Within PBE+D3(BJ), MgSn₅O₆ (P4mm) (-0.8% equibiaxial strain in (001)) is found to have an orientationally averaged effective hole mass (harmonic average) of 1.161 m0, a strain energy of 1.320 meV per atom and a mean in-plane stress σ∥ (positive = tensile) of -1.388 GPa.

Within GFN1-xTB (tight binding), HfSi₃C₄ (P3m1) (under an applied pressure of 6 GPa) (remark: doubtful) is found to have an orientationally averaged effective hole mass (harmonic average) of 2.492 m0.

Within rSCAN, Pb₄Zr₂Sb₂O₁₃ (Imm2) (-2.4% strain applied along the [100] axis) (remark: doubtful) is found to have an orientationally averaged effective hole mass (harmonic average) of 0.962 m0.

Sc₂Ge₂Se₅ (P3̄m1) was studied in rev-vdW-DF2, where its orientationally averaged effective hole mass (harmonic average) equals 0.673 m0.